{"compound": "CrW2NbP2", "space_group": "P4mm, tetragonal", "method": "r²SCAN", "DOS near E_F (about ±0.4 eV) [states/eV per atom]": 0.468}
{"compound": "Mo6C5", "space_group": "C2/m, monoclinic", "system": "(110)-oriented surface, d_slab = 8.8 Å", "method": "r²SCAN", "specific surface energy [J/m²]": 1.81}